## Y2TeS2 in #71
r2SCAN+rVV10 results
shear modulus: 25 GPa
Young's modulus: 65 GPa